Computed values

At the DFT (PBEsol) level, WGe4C5 (R3m, no. 160) shows a heat of formation of 0.47 eV/atom.
According to HSE06 hybrid DFT, CaAs (P-62m, no. 189) (remark: doubtful: it includes the strain energy of another functional's geometry) has a heat of formation of -1.21 eV/atom.
According to PET-MAD-S 1.6 (machine-learned potential), CuAl5Se6S2 (R3m, no. 160) has a heat of formation of -0.98 eV/atom.
At the PET-OMat-S (machine-learned potential) level, TiAg6Al (Pmm2) shows a heat of formation of 0.02 eV/atom.
At the vdW-DF2 level, RuLuBa2O6 (P4/mmm, no. 123) (remark: doubtful: it includes the strain energy of another functional's geometry) shows a heat of formation of -2.70 eV/atom.
At the BEEF-vdW level, Sb2Ga2SSe5 (P-3m1, no. 164) shows a heat of formation of -0.33 eV/atom.
According to r2SCAN meta-GGA, BiCuLi2S4 (I-42m, no. 121) has a heat of formation of -0.67 eV/atom.
According to DFT (PBEsol), Ag2Pd2SbAs (P4mm) has a heat of formation of -0.11 eV/atom.
According to MACE-MPA-0 (machine-learned potential), Au3Cu3Pd2 (P2/m, no. 10) has a heat of formation of -0.04 eV/atom.
According to MACE-MPA-0+D3(BJ) (machine-learned potential), LaAgSeTe (R-3m) has a heat of formation of -1.19 eV/atom.
At the TPSS level, NbSi2O6 (P-31m) (remark: doubtful: it includes the strain energy of another functional's geometry) shows a heat of formation of -2.58 eV/atom.
According to SOGGA, RuBaF6 (R-3m, no. 166) (remark: doubtful: it includes the strain energy of another functional's geometry) has a heat of formation of -2.57 eV/atom.
According to SCAN, Au2O (gold(I) oxide) (Imma, no. 74) (remark: doubtful: it includes the strain energy of another functional's geometry) has a heat of formation of 0.25 eV/atom.
According to DFT-LDA, RhIrMoCo (Pmmm, no. 47) has a heat of formation of -0.18 eV/atom.
At the PBE+U level, CrSmCaO4 (Cmc21, no. 36) shows a heat of formation of -3.17 eV/atom.
At the rev-vdW-DF2 level, Sn4Cu2Ag (R-3m, no. 166) (remark: doubtful: it includes the strain energy of another functional's geometry) shows a heat of formation of -0.01 eV/atom.
At the DFT (PBEsol) level, NbSc2KO6 (C2/m, no. 12) shows a heat of formation of -3.01 eV/atom.
According to DFT (PBEsol), trirutile zinc tantalate has a heat of formation of -2.61 eV/atom.
At the DFT (PBEsol) level, GaCdSbS (R3m, no. 160) shows a heat of formation of -0.38 eV/atom.
According to optB88-vdW, monoclinic palladium diselenide (remark: doubtful: it includes the strain energy of another functional's geometry) has a heat of formation of -0.27 eV/atom.
At the r²SCAN+D3(BJ) level, C4Cl3CoO4Sn (R3, no. 146) shows a heat of formation of -0.88 eV/atom.
According to DFT-LDA, Zn2Sn2SeTe3 (P3m1, no. 156) (remark: doubtful: it includes the strain energy of another functional's geometry) has a heat of formation of -0.13 eV/atom.
According to PET-MAD-S 1.6 (machine-learned potential), Ir4La2GeSi3 (P-4m2, no. 115) has a heat of formation of -1.06 eV/atom.
At the DFT-LDA level, Sn2CuMg (Cmcm, no. 63) shows a heat of formation of -0.02 eV/atom.
According to DFT (PBEsol), Sn2Ge3Se2Te3 (C2/m, no. 12) has a heat of formation of -0.20 eV/atom.
According to HSE06 hybrid DFT, AlZnIr2 (P42/mmc, no. 131) (remark: doubtful: it includes the strain energy of another functional's geometry) has a heat of formation of -0.78 eV/atom.
At the r²SCAN+SOC level, Al2Mg4Y3 (C2/m, no. 12) shows a heat of formation of -0.24 eV/atom.
According to r2SCAN meta-GGA, Ti2VNbO8 (C222, no. 21) has a heat of formation of -3.08 eV/atom.
According to SevenNet-0 (machine-learned potential), Y2OS2 (P21/c, no. 14) has a heat of formation of -2.64 eV/atom.
At the DFT (PBEsol) level, Al2GaSb3 (P3m1, no. 156) shows a heat of formation of -0.12 eV/atom.
At the DFT (PBEsol) level, InMg2N (R-3m, no. 166) shows a heat of formation of -0.51 eV/atom.
At the DFT (PBEsol) level, In4TeS3 (C2/m, no. 12) (Cm-ordered, unlike-pair fraction 0%) shows a heat of formation of -0.45 eV/atom.